* HgCaI2 (#166): DFT-LDA ε(0) 6.6
* KNaZn2P2 (P-3m1): DFT (PBEsol) (remark: doubtful) ε(0) 13.2
* Al2ZnSe2S2 (#3): r2SCAN meta-GGA ε(0) 8.1
* La4O4BrClI2 (#107): DFT (PBEsol) (remark: doubtful: it relaxed to a cell whose proportions differ from the given one's by over 8%) ε(0) 14.4
* CsRbLiInH6 (P3m1), +1.6% biaxial strain in the (0001) plane, other dimensions held: DFT (PBEsol) ε(0) 11.4
* Rb2Zn2OSe2 (C2/m): r2SCAN+D3(BJ) ε(0) 9.1
* Ga3Sr3Ge2SbO14 (#150), +3% biaxial strain in the (0001) plane, other dimensions held: DFT (PBEsol) ε(0) 17.4
* MgLa2TiO6 (R-3): r2SCAN meta-GGA ε(0) 44.9 [experiment: La(Mg0.5Ti0.5)O3 (alloy, P21/c): static permittivity 29 (ceramic, at microwave frequency)]
* In2LiNaO4 (#82): DFT (PBEsol) ε(0) 7.8
* RbKCaH4 (I4mm), +5.4% shear strain between [001] and [100]: r2SCAN meta-GGA ε(0) 10.8
* Zn4SiGe3N8 (#1): r2SCAN meta-GGA ε(0) 9.8
* AlInP2 (#115), +3% biaxial strain in the (100) plane: r2SCAN meta-GGA ε(0) 11.5